compound  symmetry  case  theory  r2SCAN BTE lattice thermal conductivity at 300 K, averaged over x, y and z [W m-1 K-1]  300 K lattice thermal conductivity (LTC) in the lowest-κ direction from r2SCAN Boltzmann transport calculations [W m-1 K-1]  ratio of largest to smallest principal lattice thermal conductivity at 300 K from the phonon Boltzmann equation at the r²SCAN level  average frequency-normalised phonon linewidth at 300 K (Boltzmann transport, r2SCAN) [%]  relative coherence contribution to the lattice thermal conductivity at 300 K (BTE, r2SCAN) [%]
Zn<sub>2</sub>SiO<sub>4</sub>  I-42d  temperature: 300  Boltzmann equation in r²SCAN  10.46  10.19  1.08  1.31  2.51